Calculated properties

formula & system & theory & remark & Gibbs energy of reaction at 25 °C [kJ/mol] & electronic energy of reaction [kJ/mol] \\
\hline
HOCl + SiH(OH)(GeH$_{3}$)$_{2}$ reaction yielding HCl + SiH(OH)(GeH$_{3}$)(OGeH$_{3}$) in water & un-ionized molecules at 1 M in pure water, without explicit solvation & ωB97M-V/SMD//B3LYP-D4 & checked against only a few measurements & -370.8 & -375.0 \\